First-principles data

Ti₆Hf₂C₃N₄ (P4₃32) | r²SCAN | magnetization M 0.00 Bohr magnetons per atom